## AlN, Y-Si pair (Y<sub>Al</sub>–Si<sub>Al</sub>), charge 0, spin 1/2, about C1 symmetry, nucleus: Al with 4 N at 1.87 to 1.90 Å, 3.13 Å from the atom with the most spin
DFT-HSE06 results
remark: the isotropic part lacks core polarization
smallest-magnitude principal value of the ²⁷Al hyperfine tensor: 31.8 MHz
principal ²⁷Al hyperfine coupling of second-largest magnitude: 32.2 MHz
²⁷Al principal hyperfine constant A<sub>ii</sub> (largest in magnitude): 37.5 MHz

## alpha-Al<sub>2</sub>O<sub>3</sub>, Mo interstitial (Mo<sub>i</sub>), charge +2, spin 1, about S6 symmetry, nucleus: Al with 6 O at 1.81 to 2.03 Å, 2.88 Å from the atom with the most spin, mean of 6 alike
DFT-HSE06 results
remark: the isotropic part lacks core polarization
smallest-magnitude principal value of the ²⁷Al hyperfine tensor: 2.66 MHz
principal ²⁷Al hyperfine coupling of second-largest magnitude: 2.79 MHz
²⁷Al principal hyperfine constant A<sub>ii</sub> (largest in magnitude): 4.88 MHz